{"formula": "Y2Fe3Al", "sg": "P63/mmc", "case": "(10-10) surface, 13.4 Å film", "xc": "DFT (LDA)", "magnetization M [μ_B/atom]": 0.9}